Calculated properties

crystal, case, theory, remark, result
amorphous In-Ga oxide (In:Ga = 1:5), "Ga atom (neighbours O at 1.85, 1.87, 1.91, 1.97 and 2.09 Å; nearest metal Ga at 2.87 Å), defect-free, quenched sample 3", r2SCAN, not checked against measurements; a learned potential made the glass, initial-state Ga 1s core-level binding energy shift relative to the Ga average in the defect-free film -0.10 eV
amorphous gallium-zinc oxide (5:1 Ga:Zn), "Ga atom (bonded to 4 O; 3.97 Å from the defect) at two interstitial H from a split H2 (charge 0; as one H on metal and a hydroxyl; the metals nearest to either H are Ga at 1.6 Å, Ga at 2.4 Å, Ga at 2.5 Å, Zn at 2.8 Å and Ga at 3.0 Å)", r2SCAN, not checked against measurements; a learned potential made the glass; with the core hole its sign may differ, initial-state Ga 1s core-level binding energy shift relative to the Ga average in the defect-free film -0.05 eV; initial-state chemical shift of the Ga 1s XPS binding energy from the same atom's defect-free value 0.00 eV